First-principles data

Crystal & Symmetry & Functional & Result \\
\hline
intermetallic Nb5Al4 & P6_3/mcm & DFT-r2SCAN & nearest-neighbour Nb–Al distance 2.63 angstrom; minimum Nb–Nb interatomic distance 2.73 angstrom \\
KV(HPO3)2 & Cmc21 & r2SCAN+U & mean local plus induced spin moment per V atom 2 Bohr magnetons \\
C13H16O & Cc & r2SCAN+rVV10 & energy above the ground-state hull 136 meV per atom; crystal binding energy relative to isolated atoms 4.80 eV per atom; density 1.28 g cm⁻³ \\
thallium lead plutonium bromide (Tl2PbPuBr8) & P2/m & r2SCAN+rVV10 & density-of-states mass of conduction electrons 13 m0; CB effective density of states at 300 K 1.2e+21 cm⁻³; separation between the lowest conduction band and the next one of the same spin 0.23 eV; hole effective mass mh* 0.78 m0; hole DOS mass mdh 0.90 m0; effective density of states in the valence band at 300 K 2.1e+19 cm⁻³ \\
rubidium lithium rhodium fluoride (Rb3Li2RhF9) & P-3m1 & DFT-r2SCAN & nearest-neighbour Li–F distance 1.83 angstrom; nearest-neighbour Rh–F distance 1.92 angstrom; nearest-neighbour Rb–F distance 2.89 angstrom \\
Na2AgNiF6 & P21/c & r2SCAN+U & electron effective mass m* 2.00 m0 \\
strontium zinc rhodium oxide (Sr2ZnRhO6) & P2_1/c & DFT-r2SCAN & mean Bader atomic volume of strontium 15.6 Å^3; mean Bader atomic volume of zinc 8.1 Å^3; mean Bader atomic volume of rhodium 9.4 Å^3; mean Bader atomic volume of oxygen 12.3 Å^3 \\
silver bismuth plutonium selenide (Ag2BiPuSe4) & P2/m & DFT-r2SCAN & heat of formation -0.77 eV per atom \\
potassium hafnium sulfide (K4HfS4) & P-1 & r2SCAN+rVV10 & V/N 31.5 Å³/atom \\
magnesium cobalt phosphide (MgCo6P4) & P-6m2 & DFT-r2SCAN & G 101 GPa; Young's modulus (Y) 261 GPa; Poisson ratio 0.30; density 6.78 g cm⁻³; bulk modulus −V(∂P/∂V) 213 GPa; universal anisotropy index (5G_V/GR + KV/KR − 6) 0.15 \\
intermetallic FeIr2Al4 & R-3m & DFT-r2SCAN & spontaneous magnetization 0.27 T; spin polarization P at the Fermi energy -44 % \\
intermetallic SrMg7Ag5 & Imm2 & DFT-r2SCAN & spectral width of the indefinite-permittivity range 0.00 eV; avg. Im ε_inter for λ from 800 to 2500 nm 43 \\
Rb2PbBr4 & Pbam & r2SCAN+rVV10 & heat of formation -1.60 eV per atom \\
Ti3SbN & Cmcm & DFT-r2SCAN & plasma frequency ωp 2.46 eV; √⟨v_F²⟩ 2.01 ×10⁵ m/s; bulk resistivity × electron mean free path 18.3 ×10⁻¹⁶ Ω m²; ωp,min 1.74 eV; maximum Drude plasma frequency 2.82 eV; best-axis ρλ 14.6 ×10⁻¹⁶ Ω m² \\
intermetallic Ba4In3Sn & Pmm2 & DFT-r2SCAN & Fermi-level DOS including spin-orbit effects 0.64 per eV per atom \\
BaGa2Po4 & I422 & DFT-HSE06 & calculated E_gap 0.37 eV \\
Ca2Pd4Al3 & Cmce & DFT-r2SCAN & reflectance at 450 nm 52 %; reflectance at 550 nm 58 %; reflectance at 633 nm 64 %; reflectance at 650 nm 65 % \\
BaRuIrB2 & I-4m2 & DFT-r2SCAN & boron 2p occupation number per atom 2.5; centroid of the occupied B 2p PDOS (EF = 0) -3.83 eV \\
strontium bismuth phosphide (Sr3BiP) & Pm-3m & r2SCAN+SOC & valence-band spin splitting Δv 0.00 meV; valence-band spin-splitting coefficient α 0.00 eV Å; spin-splitting energy ΔE (CB) 0.00 meV; spin-splitting parameter α of the conduction band 0.00 eV Å \\
potassium uranium tin sulfide (K2U3SnS8) & R3m & r2SCAN+rVV10 & hole eff. mass (ab plane) 5.7 m0 \\
intermetallic Hf2Cr3Fe & C2/m & DFT-r2SCAN & heat of formation 0.04 eV per atom \\
intermetallic TiTaMoRh & F-43m & DFT-r2SCAN & plasma frequency ωp 3.81 eV; √⟨v_F²⟩ 4.96 ×10⁵ m/s; bulk resistivity × electron mean free path 18.6 ×10⁻¹⁶ Ω m² \\
Zr2Pd9Sn & P4/mmm & DFT-r2SCAN & zirconium 4d occupation number per atom 2.8; centroid of the occupied Zr 4d PDOS (EF = 0) -3.49 eV; palladium 4d occupation number per atom 9.3; centroid of the occupied Pd 4d PDOS (EF = 0) -3.42 eV; tin 5s occupation number per atom 1.4; centroid of the occupied Sn 5s PDOS (EF = 0) -7.91 eV \\
sodium lithium cerium sulfide (Na3LiCe2S6) & C2/m & DFT-r2SCAN & mean Bader charge on sodium atoms 0.86 e; mean Bader charge on lithium atoms 0.92 e; mean Bader charge on cerium atoms 1.97 e; mean Bader charge on sulfur atoms -1.24 e \\